Calculated properties

## tetragonal Sr₆CN₂Te [P4/mmm]
HSE results
calculated band gap: 0.62 eV

## tetragonal HgNa₂ [I4/mcm]
r²SCAN results
volume: 29.3 Å³ per atom